Q: What does PBEsol give for PdGa (space group Pnma)?
A: The density of states within about 0.4 eV of the Fermi level is 0.347 states/eV per atom.

Task: estimate the HSE06+D3(BJ) result for ordered PtS1.25Te0.75 (space group Pm).
Answer: density of states within about 0.4 eV of the Fermi level 0.140 states/eV per atom

Task: estimate the PBEsol result for La2CuO4 (space group Cmce) (-1.5% uniaxial strain along [010]).
Answer: density of states within about 0.4 eV of the Fermi level 0.172 states/eV per atom, energy relative to the unstrained cell 1.883 meV/atom and uniaxial stress, positive in tension -2.672 GPa

Task: estimate the HSE06 result for Sc4Hf2TlIn (space group P4/mmm) (+1.5% biaxial strain in the (001) plane, other dimensions held).
Answer: density of states within about 0.4 eV of the Fermi level 0.796 states/eV per atom, energy relative to the unstrained cell 5.204 meV/atom and mean in-plane stress, positive in tension 2.301 GPa